Relaxed structures from a DFT study of Cu at the coincidence interface of W(001) with TiN(001)

They can include metastable forms and reference structures, such as a clean host or a free molecule. Learned potentials proposed many of the starting structures, and made any amorphous part.

A slab (CuN36Ti36W71), relaxed in r2SCAN with the first 26 atoms held:
144
Lattice="6.3378 6.3378 0 -6.3378 6.3378 0 0 0 34.14" pbc="T T F"
N 4.22 8.4 12.74
Ti -2.116 4.141 12.835
Ti 2.026 4.206 12.84
N -2.119 6.201 12.781
Ti 0.068 2.067 12.921
N -0.037 4.132 12.942
Ti -4.272 6.193 12.874
Ti 0.036 6.19 12.873
Ti 2.041 8.398 12.907
Ti 0.068 10.536 12.866
Ti 4.22 6.175 13.001
N 2.133 6.314 12.973
N 6.306 6.317 12.971
N -4.193 8.297 13.003
N -0.04 8.288 12.989
Ti -2.117 8.389 13.007
N 2.137 10.468 12.963
N -2.12 10.441 13.229
W -0.519 0.673 15.1
W -3.765 3.986 15.102
W -0.496 3.985 15.098
W 2.596 7.008 15.104
W -3.68 7.329 15.145
W -0.574 7.338 15.132
W 2.849 3.907 15.223
W -0.785 10.265 15.238
Cu 0.396 10.866 4.636
N -0.004 2.022 6.5
N -2.117 4.135 6.495
N 2.11 4.132 6.541
N -0.006 6.246 6.515
N 4.213 6.25 6.513
N 2.112 8.35 6.516
N -2.119 8.356 6.518
N -4.205 6.272 6.558
Ti 4.215 8.355 6.637
N -0.052 10.431 6.576
Ti 2.139 10.473 6.594
Ti -0.01 12.619 6.605
Ti -0.009 4.128 6.67
Ti 2.114 6.249 6.682
Ti -2.12 6.25 6.655
Ti -0.011 8.345 6.671
Ti -4.223 8.355 6.681
Ti -2.125 10.467 6.681
N -2.117 6.246 8.647
N 4.221 8.357 8.635
N 2.106 10.47 8.639
Ti 0.002 2.011 8.666
Ti -2.129 4.135 8.659
N -0.007 4.129 8.655
Ti 2.107 4.139 8.714
Ti -4.247 6.232 8.676
Ti 0.007 6.242 8.676
Ti 4.228 6.242 8.661
N 2.115 6.251 8.682
N -4.227 8.359 8.686
Ti -2.117 8.361 8.676
N -0.008 8.359 8.684
Ti 2.1 8.37 8.668
N -2.118 10.471 8.699
Ti 0.004 10.483 8.694
N -0.009 12.585 8.662
Ti -0.021 4.119 10.743
N 0.007 2.022 10.805
N -2.12 4.133 10.768
N 2.115 4.133 10.808
N -4.233 6.246 10.794
N -0.003 6.247 10.791
N 4.221 6.231 10.835
Ti -2.118 6.289 10.802
Ti 2.137 6.279 10.794
Ti -4.198 8.348 10.82
Ti -0.04 8.35 10.819
Ti 4.223 8.326 10.816
N -2.118 8.374 10.85
N 2.097 8.362 10.804
Ti -2.115 10.461 10.844
N -0.011 10.471 10.812
Ti 2.113 10.46 10.766
Ti -0.034 12.613 10.812
W -2.131 2.385 16.593
W 1.019 2.395 16.637
W -5.287 5.553 16.624
W -2.129 5.564 16.6
W 1.024 5.552 16.62
W 1.055 8.735 16.638
W 4.202 5.591 16.712
W -2.131 8.705 16.778
W -3.706 3.976 18.247
W -0.558 3.975 18.247
W -0.543 0.815 18.257
W 2.607 3.98 18.278
W -3.725 7.127 18.266
W -0.537 7.128 18.261
W 2.616 7.154 18.261
W -0.534 10.318 18.284
W -2.132 2.394 19.811
W 1.03 2.388 19.831
W -5.298 5.558 19.831
W -2.132 5.553 19.819
W 1.036 5.56 19.833
W 4.207 5.567 19.848
W 1.043 8.728 19.832
W -2.131 8.726 19.865
W -0.549 0.806 21.415
W -3.716 3.972 21.414
W -0.547 3.974 21.421
W 2.622 3.974 21.418
W -3.716 7.143 21.419
W -0.546 7.141 21.412
W 2.622 7.145 21.426
W -0.546 10.313 21.423
W -2.13 2.391 22.988
W 1.032 2.393 22.999
W -5.298 5.56 23
W -2.127 5.553 22.997
W 1.032 5.553 23.007
W 4.202 5.558 23.008
W -2.133 8.725 23.013
W 1.038 8.723 23.002
W -0.552 0.816 24.573
W -3.705 3.968 24.572
W -0.541 3.98 24.613
W 2.601 3.962 24.556
W -0.558 7.12 24.555
W 2.62 7.14 24.597
W -3.697 7.159 24.574
W -0.547 10.31 24.571
W -2.111 2.41 26.148
W -5.27 5.589 26.146
W 1.055 2.392 26.198
W 1.029 5.549 26.218
W 4.172 5.517 26.169
W -2.128 5.574 26.198
W -2.131 8.727 26.214
W 0.997 8.693 26.168
W 2.61 3.946 27.571
W 5.629 6.954 27.629
W -0.572 7.133 27.571
W -3.692 7.16 27.584
W 2.812 7.337 27.644
W 2.432 10.153 27.63
W -0.338 10.516 27.64

A slab (CuN36Ti36W71), relaxed in r2SCAN with the first 26 atoms held:
144
Lattice="6.3378 6.3378 0 -6.3378 6.3378 0 0 0 34.14" pbc="T T F"
N 4.22 8.4 12.74
Ti -2.116 4.141 12.835
Ti 2.026 4.206 12.84
N -2.119 6.201 12.781
Ti 0.068 2.067 12.921
N -0.037 4.132 12.942
Ti -4.272 6.193 12.874
Ti 0.036 6.19 12.873
Ti 2.041 8.398 12.907
Ti 0.068 10.536 12.866
Ti 4.22 6.175 13.001
N 2.133 6.314 12.973
N 6.306 6.317 12.971
N -4.193 8.297 13.003
N -0.04 8.288 12.989
Ti -2.117 8.389 13.007
N 2.137 10.468 12.963
N -2.12 10.441 13.229
W -0.519 0.673 15.1
W -3.765 3.986 15.102
W -0.496 3.985 15.098
W 2.596 7.008 15.104
W -3.68 7.329 15.145
W -0.574 7.338 15.132
W 2.849 3.907 15.223
W -0.785 10.265 15.238
Cu -1.019 3.125 4.356
N 2.119 4.125 6.53
N -4.227 6.248 6.517
N 4.222 6.243 6.498
N -0.01 6.252 6.508
N -2.116 8.357 6.515
N 2.107 8.358 6.502
N -0.013 10.465 6.542
N 0.026 1.984 6.581
Ti -0.013 4.12 6.562
N -2.153 4.162 6.572
Ti 4.225 8.357 6.554
Ti -2.118 6.248 6.652
Ti 2.112 6.245 6.661
Ti -4.222 8.355 6.678
Ti -0.006 8.352 6.682
Ti -2.121 10.472 6.691
Ti 2.108 10.47 6.67
Ti -0.008 12.581 6.68
N -0.004 4.13 8.636
N -2.119 6.246 8.644
N 4.22 8.356 8.621
Ti -0.013 2.034 8.665
Ti -2.101 4.118 8.655
Ti 2.087 4.135 8.707
Ti -4.239 6.24 8.682
Ti 0.001 6.222 8.671
N 2.112 6.247 8.668
Ti 4.223 6.251 8.653
N -4.228 8.358 8.684
Ti -2.11 8.367 8.667
N -0.003 8.355 8.683
Ti 2.112 8.359 8.662
N -2.121 10.474 8.697
Ti -0.005 10.47 8.717
N 2.109 10.469 8.66
N -0.008 12.585 8.683
N 0.008 2.022 10.808
N -2.119 4.133 10.771
Ti -0.019 4.12 10.758
N 2.114 4.133 10.806
N -4.233 6.246 10.797
N -0.002 6.245 10.79
N 4.218 6.231 10.834
Ti -2.117 6.292 10.804
Ti 2.135 6.276 10.793
Ti -4.195 8.348 10.822
Ti -0.04 8.344 10.81
Ti 4.222 8.32 10.822
N -2.118 8.373 10.846
N 2.099 8.359 10.802
Ti -2.117 10.461 10.833
N -0.013 10.469 10.818
Ti 2.115 10.459 10.757
Ti -0.034 12.614 10.802
W -2.131 2.386 16.594
W 1.019 2.395 16.637
W -5.286 5.553 16.623
W -2.128 5.564 16.6
W 1.024 5.552 16.62
W 1.056 8.735 16.637
W 4.203 5.591 16.712
W -2.13 8.705 16.778
W -3.706 3.976 18.247
W -0.558 3.976 18.247
W -0.543 0.816 18.257
W 2.607 3.981 18.277
W -3.724 7.128 18.267
W -0.537 7.129 18.261
W 2.617 7.155 18.261
W -0.533 10.318 18.284
W -2.132 2.394 19.812
W 1.03 2.389 19.831
W -5.298 5.559 19.831
W -2.132 5.553 19.819
W 1.036 5.561 19.833
W 4.207 5.567 19.848
W 1.043 8.728 19.832
W -2.131 8.727 19.865
W -0.549 0.806 21.415
W -3.716 3.973 21.414
W -0.548 3.975 21.421
W 2.621 3.974 21.417
W -3.716 7.144 21.419
W -0.547 7.142 21.412
W 2.621 7.145 21.426
W -0.546 10.314 21.423
W -2.13 2.391 22.988
W 1.032 2.394 22.999
W -5.299 5.56 23
W -2.127 5.554 22.997
W 1.032 5.554 23.007
W 4.202 5.559 23.007
W -2.134 8.726 23.013
W 1.038 8.723 23.002
W -0.552 0.817 24.573
W -3.705 3.969 24.572
W -0.541 3.98 24.613
W 2.6 3.962 24.556
W -0.558 7.121 24.555
W 2.619 7.141 24.597
W -3.697 7.16 24.574
W -0.548 10.311 24.571
W -2.112 2.411 26.148
W -5.271 5.589 26.146
W 1.054 2.392 26.198
W 4.172 5.518 26.169
W -2.128 5.575 26.198
W 1.028 5.55 26.218
W -2.132 8.728 26.214
W 0.997 8.694 26.168
W 2.61 3.946 27.571
W 5.629 6.953 27.63
W -0.573 7.133 27.571
W -3.695 7.162 27.584
W 2.812 7.337 27.644
W 2.432 10.152 27.629
W -0.34 10.518 27.64

A slab (CuN36Ti36W71), relaxed in r2SCAN with the first 26 atoms held:
144
Lattice="6.3378 6.3378 0 -6.3378 6.3378 0 0 0 34.14" pbc="T T F"
N 4.22 8.4 12.74
Ti -2.116 4.141 12.835
Ti 2.026 4.206 12.84
N -2.119 6.201 12.781
Ti 0.068 2.067 12.921
N -0.037 4.132 12.942
Ti -4.272 6.193 12.874
Ti 0.036 6.19 12.873
Ti 2.041 8.398 12.907
Ti 0.068 10.536 12.866
Ti 4.22 6.175 13.001
N 2.133 6.314 12.973
N 6.306 6.317 12.971
N -4.193 8.297 13.003
N -0.04 8.288 12.989
Ti -2.117 8.389 13.007
N 2.137 10.468 12.963
N -2.12 10.441 13.229
W -0.519 0.673 15.1
W -3.765 3.986 15.102
W -0.496 3.985 15.098
W 2.596 7.008 15.104
W -3.68 7.329 15.145
W -0.574 7.338 15.132
W 2.849 3.907 15.223
W -0.785 10.265 15.238
Cu 0.152 4.168 4.057
N -0.007 2.001 6.536
N -2.131 4.131 6.526
Ti -0.004 4.129 6.482
N -4.228 6.247 6.512
N 4.221 6.243 6.505
N -0.009 6.269 6.546
N -2.116 8.358 6.511
N 2.108 8.358 6.508
N -0.01 10.467 6.544
N 2.137 4.128 6.574
Ti -2.114 6.245 6.641
Ti 4.223 8.357 6.634
Ti 2.111 6.242 6.663
Ti -4.227 8.36 6.665
Ti -0.007 8.358 6.684
Ti -2.117 10.47 6.694
Ti 2.109 10.469 6.673
Ti -0.009 12.583 6.683
N -0.003 4.131 8.646
N -2.119 6.247 8.639
N 4.22 8.355 8.633
Ti 0 2.046 8.663
Ti -2.088 4.133 8.654
Ti 2.077 4.136 8.708
Ti -4.24 6.24 8.674
Ti 0.002 6.212 8.673
N 2.113 6.248 8.672
Ti 4.224 6.241 8.659
N -4.226 8.358 8.677
Ti -2.114 8.362 8.666
N -0.007 8.355 8.684
Ti 2.1 8.359 8.666
N -2.121 10.471 8.699
Ti 0.001 10.476 8.719
N 2.115 10.469 8.659
N -0.009 12.59 8.683
N 0.008 2.024 10.806
N -2.117 4.133 10.769
Ti -0.015 4.12 10.773
N 2.115 4.133 10.808
N -4.232 6.246 10.794
N -0.002 6.247 10.792
N 4.219 6.231 10.835
Ti -2.116 6.289 10.8
Ti 2.135 6.276 10.793
Ti -4.198 8.349 10.817
Ti -0.04 8.348 10.816
Ti 4.225 8.326 10.816
N -2.118 8.373 10.846
N 2.098 8.36 10.803
Ti -2.116 10.46 10.842
N -0.013 10.469 10.82
Ti 2.116 10.46 10.753
Ti -0.032 12.615 10.799
W -2.131 2.385 16.594
W 1.019 2.395 16.637
W -5.287 5.553 16.623
W -2.129 5.565 16.6
W 1.025 5.552 16.62
W 1.055 8.735 16.638
W 4.203 5.591 16.712
W -2.13 8.706 16.778
W -3.707 3.976 18.247
W -0.558 3.975 18.247
W -0.543 0.815 18.257
W 2.607 3.98 18.277
W -3.725 7.128 18.267
W -0.537 7.129 18.261
W 2.617 7.155 18.261
W -0.534 10.318 18.284
W -2.133 2.394 19.812
W 1.03 2.389 19.831
W -5.298 5.559 19.831
W -2.133 5.553 19.819
W 1.035 5.56 19.833
W 4.207 5.567 19.848
W 1.043 8.728 19.832
W -2.131 8.727 19.865
W -0.549 0.806 21.415
W -3.717 3.973 21.414
W -0.548 3.975 21.421
W 2.621 3.974 21.418
W -3.716 7.143 21.419
W -0.547 7.142 21.412
W 2.621 7.145 21.426
W -0.546 10.313 21.423
W -2.13 2.391 22.988
W 1.032 2.393 23
W -5.299 5.56 23
W -2.128 5.553 22.997
W 1.031 5.554 23.007
W 4.202 5.559 23.008
W -2.134 8.725 23.013
W 1.037 8.723 23.002
W -0.553 0.817 24.573
W -3.705 3.969 24.572
W -0.542 3.98 24.613
W 2.599 3.962 24.556
W -0.559 7.12 24.555
W 2.619 7.141 24.598
W -3.698 7.16 24.574
W -0.548 10.311 24.571
W -2.112 2.411 26.148
W -5.271 5.589 26.146
W 1.053 2.392 26.198
W 1.028 5.55 26.218
W 4.171 5.518 26.17
W -2.129 5.575 26.198
W -2.133 8.727 26.214
W 0.996 8.694 26.168
W 2.609 3.946 27.572
W 5.628 6.954 27.63
W -0.573 7.134 27.572
W -3.693 7.16 27.584
W 2.812 7.337 27.645
W 2.431 10.153 27.629
W -0.339 10.517 27.64

A slab (CuN36Ti36W70), relaxed in r2SCAN with the first 26 atoms held:
143
Lattice="6.3378 6.3378 0 -6.3378 6.3378 0 0 0 34.14" pbc="T T F"
N 4.22 8.4 12.74
Ti -2.116 4.141 12.835
Ti 2.026 4.206 12.84
N -2.119 6.201 12.781
Ti 0.068 2.067 12.921
N -0.037 4.132 12.942
Ti -4.272 6.193 12.874
Ti 0.036 6.19 12.873
Ti 2.041 8.398 12.907
Ti 0.068 10.536 12.866
Ti 4.22 6.175 13.001
N 2.133 6.314 12.973
N 6.306 6.317 12.971
N -4.193 8.297 13.003
N -0.04 8.288 12.989
Ti -2.117 8.389 13.007
N 2.137 10.468 12.963
N -2.12 10.441 13.229
W -0.519 0.673 15.1
W -3.765 3.986 15.102
W -0.496 3.985 15.098
W 2.596 7.008 15.104
W -3.68 7.329 15.145
W -0.574 7.338 15.132
W 2.849 3.907 15.223
W -0.785 10.265 15.238
N -0.006 2.019 6.5
N -2.118 4.13 6.495
N 2.115 4.128 6.529
N -4.228 6.247 6.506
N -0.008 6.248 6.505
N 4.22 6.244 6.501
N -2.118 8.356 6.508
N 2.109 8.356 6.502
N -0.012 10.466 6.53
Ti 4.219 8.356 6.645
Ti -0.005 4.129 6.668
Ti -2.119 6.244 6.653
Ti 2.112 6.244 6.678
Ti -4.227 8.355 6.68
Ti -0.009 8.356 6.681
Ti -2.117 10.47 6.691
Ti 2.108 10.468 6.669
Ti -0.009 12.583 6.679
N -2.118 6.246 8.645
N 4.22 8.355 8.639
Ti 0.002 2.017 8.665
Ti -2.118 4.133 8.656
N -0.006 4.129 8.655
Ti 2.105 4.136 8.713
Ti -4.238 6.241 8.677
Ti 0.003 6.24 8.674
N 2.113 6.247 8.68
Ti 4.22 6.242 8.66
N -4.227 8.359 8.685
Ti -2.118 8.358 8.668
N -0.009 8.359 8.684
Ti 2.1 8.357 8.668
N -2.117 10.47 8.699
Ti -0.002 10.474 8.714
N 2.108 10.468 8.659
N -0.01 12.584 8.683
Ti -0.018 4.121 10.746
N 0.007 2.023 10.804
N -2.119 4.132 10.767
N 2.114 4.132 10.808
N -4.233 6.245 10.794
N -0.003 6.245 10.791
N 4.22 6.23 10.835
Ti -2.118 6.288 10.802
Ti 2.136 6.276 10.796
Ti -4.198 8.348 10.82
Ti -0.041 8.346 10.816
Ti 4.224 8.324 10.817
N -2.118 8.373 10.847
N 2.097 8.361 10.803
Ti -2.116 10.459 10.844
N -0.012 10.47 10.82
Ti 2.116 10.46 10.755
Ti -0.034 12.614 10.801
W -2.131 2.385 16.595
W 1.018 2.396 16.638
W -5.289 5.553 16.626
W -2.13 5.564 16.598
W 1.023 5.553 16.619
W 1.055 8.735 16.636
W 4.201 5.592 16.713
W -2.132 8.705 16.779
W -3.709 3.979 18.245
W -0.56 3.977 18.249
W -0.544 0.817 18.253
W 2.605 3.981 18.276
W -3.728 7.131 18.268
W -0.54 7.131 18.262
W 2.615 7.156 18.261
W -0.536 10.321 18.285
W -2.136 2.398 19.815
W 1.029 2.391 19.834
W -5.301 5.563 19.834
W -2.136 5.557 19.816
W 1.031 5.563 19.831
W 1.039 8.732 19.829
W 4.205 5.568 19.851
W -2.135 8.728 19.865
W -0.551 0.811 21.409
W -3.721 3.98 21.408
W -0.552 3.978 21.425
W 2.617 3.979 21.417
W -3.723 7.146 21.423
W -0.553 7.147 21.412
W 2.618 7.148 21.431
W -0.551 10.317 21.426
W -2.136 2.395 22.996
W 1.025 2.401 23.007
W -5.308 5.567 23.006
W -2.136 5.563 22.985
W 1.031 5.563 22.998
W 4.194 5.57 23.014
W -2.14 8.734 23.015
W 1.036 8.728 22.991
W -0.567 0.835 24.554
W -3.712 3.975 24.56
W -0.545 3.97 24.611
W 2.592 3.994 24.556
W -0.55 7.137 24.56
W 2.629 7.135 24.617
W -3.728 7.153 24.592
W -0.553 10.316 24.572
W -2.124 5.548 26.142
W 1.046 8.716 26.124
W -2.113 2.4 26.174
W 1.024 2.401 26.22
W 1.025 5.539 26.175
W 4.214 5.55 26.209
W -5.343 5.602 26.183
W -2.177 8.767 26.185
Cu 2.627 7.139 27.54
W -0.603 0.816 27.57
W 2.61 4.032 27.569
W -3.861 4.094 27.587
W -3.542 6.96 27.627
W -0.67 7.286 27.588
W -0.339 10.103 27.621

A slab (CuN36Ti36W70), relaxed in r2SCAN with the first 26 atoms held:
143
Lattice="6.3378 6.3378 0 -6.3378 6.3378 0 0 0 34.14" pbc="T T F"
N 4.22 8.4 12.74
Ti -2.116 4.141 12.835
Ti 2.026 4.206 12.84
N -2.119 6.201 12.781
Ti 0.068 2.067 12.921
N -0.037 4.132 12.942
Ti -4.272 6.193 12.874
Ti 0.036 6.19 12.873
Ti 2.041 8.398 12.907
Ti 0.068 10.536 12.866
Ti 4.22 6.175 13.001
N 2.133 6.314 12.973
N 6.306 6.317 12.971
N -4.193 8.297 13.003
N -0.04 8.288 12.989
Ti -2.117 8.389 13.007
N 2.137 10.468 12.963
N -2.12 10.441 13.229
W -0.519 0.673 15.1
W -3.765 3.986 15.102
W -0.496 3.985 15.098
W 2.596 7.008 15.104
W -3.68 7.329 15.145
W -0.574 7.338 15.132
W 2.849 3.907 15.223
W -0.785 10.265 15.238
N -0.006 2.019 6.5
N -2.118 4.13 6.495
N 2.115 4.129 6.529
N -4.228 6.247 6.506
N -0.008 6.248 6.504
N 4.22 6.244 6.501
N -2.118 8.357 6.508
N 2.108 8.357 6.502
N -0.013 10.467 6.53
Ti 4.22 8.356 6.644
Ti -0.005 4.13 6.668
Ti -2.118 6.245 6.653
Ti 2.111 6.244 6.678
Ti -4.227 8.356 6.68
Ti -0.009 8.356 6.681
Ti -2.117 10.47 6.691
Ti 2.108 10.469 6.669
Ti -0.009 12.583 6.679
N -2.118 6.246 8.645
N 4.22 8.356 8.639
Ti 0.002 2.018 8.665
Ti -2.119 4.134 8.656
N -0.006 4.13 8.655
Ti 2.105 4.136 8.713
Ti -4.238 6.241 8.677
Ti 0.003 6.241 8.675
N 2.113 6.247 8.68
Ti 4.22 6.242 8.66
N -4.227 8.359 8.685
Ti -2.118 8.358 8.667
N -0.009 8.359 8.685
Ti 2.101 8.357 8.668
N -2.117 10.47 8.699
Ti -0.002 10.474 8.714
N 2.107 10.468 8.659
N -0.01 12.584 8.683
Ti -0.018 4.121 10.746
N 0.006 2.024 10.804
N -2.119 4.133 10.767
N 2.114 4.133 10.808
N -4.233 6.245 10.793
N -0.003 6.246 10.791
N 4.22 6.23 10.835
Ti -2.118 6.288 10.802
Ti 2.136 6.277 10.796
Ti -4.197 8.348 10.82
Ti -0.041 8.347 10.816
Ti 4.224 8.325 10.817
N -2.118 8.374 10.848
N 2.097 8.361 10.803
Ti -2.115 10.46 10.843
N -0.012 10.47 10.819
Ti 2.116 10.46 10.755
Ti -0.033 12.614 10.8
W -2.13 2.386 16.595
W 1.018 2.395 16.638
W -5.287 5.554 16.625
W -2.13 5.563 16.599
W 1.024 5.552 16.62
W 1.055 8.736 16.637
W 4.202 5.592 16.712
W -2.131 8.705 16.778
W -3.706 3.976 18.248
W -0.557 3.976 18.247
W -0.543 0.816 18.256
W 2.606 3.98 18.278
W -3.725 7.129 18.265
W -0.537 7.13 18.266
W 2.617 7.155 18.26
W -0.533 10.32 18.282
W -2.133 2.395 19.814
W 1.032 2.391 19.836
W -5.299 5.56 19.836
W -2.131 5.555 19.819
W 1.036 5.561 19.829
W 4.206 5.567 19.848
W 1.043 8.73 19.831
W -2.133 8.728 19.862
W -0.547 0.809 21.413
W -3.715 3.977 21.421
W -0.55 3.976 21.421
W 2.62 3.978 21.417
W -3.719 7.143 21.418
W -0.546 7.144 21.419
W 2.621 7.148 21.421
W -0.548 10.314 21.418
W -2.13 2.401 22.999
W 1.029 2.396 23.008
W -5.294 5.557 23.011
W -2.133 5.553 22.997
W 1.031 5.558 22.995
W 4.205 5.565 23.003
W -2.135 8.727 23.006
W 1.045 8.735 22.998
W -0.54 0.827 24.557
W -3.692 3.983 24.603
W -0.56 3.97 24.62
W 2.609 3.978 24.559
W -3.729 7.129 24.572
W -0.551 7.139 24.566
W 2.625 7.152 24.586
W -0.547 10.311 24.56
W 1.031 8.739 26.144
W -2.091 2.351 26.186
W 1.045 2.384 26.223
W 1.032 5.537 26.156
W -5.332 5.594 26.21
W -2.113 5.602 26.186
W 4.234 5.575 26.172
W -2.17 8.714 26.164
Cu -3.742 3.983 27.461
W -0.542 0.818 27.568
W 2.766 4.122 27.602
W 2.482 7.011 27.598
W -3.715 7.102 27.573
W -0.413 7.3 27.599
W -0.681 10.146 27.589

A slab (N36Ti36W70), relaxed in r2SCAN with the first 26 atoms held:
142
Lattice="6.3378 6.3378 0 -6.3378 6.3378 0 0 0 34.14" pbc="T T F"
N 4.22 8.4 12.74
Ti -2.116 4.141 12.835
Ti 2.026 4.206 12.84
N -2.119 6.201 12.781
Ti 0.068 2.067 12.921
N -0.037 4.132 12.942
Ti -4.272 6.193 12.874
Ti 0.036 6.19 12.873
Ti 2.041 8.398 12.907
Ti 0.068 10.536 12.866
Ti 4.22 6.175 13.001
N 2.133 6.314 12.973
N 6.306 6.317 12.971
N -4.193 8.297 13.003
N -0.04 8.288 12.989
Ti -2.117 8.389 13.007
N 2.137 10.468 12.963
N -2.12 10.441 13.229
W -0.519 0.673 15.1
W -3.765 3.986 15.102
W -0.496 3.985 15.098
W 2.596 7.008 15.104
W -3.68 7.329 15.145
W -0.574 7.338 15.132
W 2.849 3.907 15.223
W -0.785 10.265 15.238
N -0.007 2.019 6.499
N -2.119 4.13 6.495
N 2.115 4.128 6.528
N -4.228 6.247 6.505
N -0.009 6.248 6.504
N 4.22 6.243 6.5
N -2.118 8.356 6.507
N 2.108 8.356 6.502
N -0.013 10.466 6.529
Ti 4.22 8.356 6.644
Ti -0.006 4.129 6.667
Ti -2.119 6.244 6.652
Ti 2.111 6.244 6.678
Ti -4.227 8.355 6.679
Ti -0.009 8.356 6.68
Ti -2.117 10.469 6.691
Ti 2.108 10.468 6.668
Ti -0.009 12.582 6.679
N -2.118 6.246 8.644
N 4.22 8.355 8.639
Ti 0.002 2.017 8.665
Ti -2.119 4.133 8.656
N -0.006 4.129 8.655
Ti 2.105 4.136 8.713
Ti -4.238 6.241 8.677
Ti 0.003 6.241 8.674
N 2.113 6.247 8.68
Ti 4.22 6.242 8.659
N -4.227 8.359 8.685
Ti -2.118 8.357 8.667
N -0.009 8.359 8.684
Ti 2.101 8.356 8.668
N -2.117 10.469 8.699
Ti -0.002 10.473 8.713
N 2.107 10.468 8.658
N -0.01 12.584 8.683
Ti -0.018 4.121 10.746
N 0.006 2.023 10.804
N -2.119 4.132 10.767
N 2.114 4.132 10.808
N -4.233 6.245 10.793
N -0.003 6.245 10.791
N 4.22 6.23 10.835
Ti -2.118 6.288 10.802
Ti 2.136 6.276 10.795
Ti -4.197 8.348 10.82
Ti -0.041 8.346 10.816
Ti 4.224 8.325 10.817
N -2.118 8.373 10.847
N 2.097 8.361 10.803
Ti -2.116 10.46 10.842
N -0.012 10.47 10.819
Ti 2.116 10.46 10.755
Ti -0.034 12.614 10.8
W -2.13 2.387 16.594
W 1.019 2.395 16.638
W -5.286 5.553 16.625
W -2.13 5.563 16.599
W 1.025 5.552 16.62
W 1.055 8.736 16.638
W 4.203 5.591 16.713
W -2.13 8.705 16.778
W -3.705 3.977 18.249
W -0.556 3.976 18.247
W -0.541 0.816 18.257
W 2.607 3.98 18.279
W -3.725 7.129 18.265
W -0.536 7.13 18.267
W 2.617 7.154 18.259
W -0.532 10.32 18.282
W -2.131 2.394 19.812
W 1.033 2.391 19.835
W -5.297 5.561 19.835
W -2.129 5.555 19.817
W 1.037 5.561 19.83
W 4.208 5.566 19.847
W 1.044 8.728 19.831
W -2.13 8.728 19.862
W -0.545 0.808 21.415
W -3.711 3.976 21.421
W -0.548 3.975 21.421
W 2.622 3.977 21.416
W -3.716 7.143 21.418
W -0.543 7.143 21.424
W 2.623 7.146 21.421
W -0.544 10.313 21.416
W -2.129 2.399 22.988
W 1.028 2.396 23.006
W -5.287 5.555 23.006
W -2.13 5.553 22.989
W 1.028 5.556 22.996
W 4.209 5.562 22.998
W -2.13 8.726 23.003
W 1.05 8.733 22.997
W -0.535 0.819 24.568
W -3.686 3.98 24.624
W -0.573 3.971 24.624
W 2.61 3.976 24.555
W -3.722 7.132 24.568
W -0.548 7.14 24.583
W 2.627 7.149 24.582
W -0.531 10.313 24.556
W -2.114 2.32 26.147
W -2.145 5.632 26.148
W 1.04 2.378 26.212
W 1.021 5.534 26.16
W -5.298 5.574 26.212
W 4.234 5.56 26.151
W -2.154 8.729 26.153
W 1.059 8.755 26.16
W -0.532 0.747 27.568
W 2.782 4.11 27.599
W 2.488 6.958 27.601
W -3.728 7.205 27.568
W -0.405 7.332 27.602
W -0.702 10.183 27.599
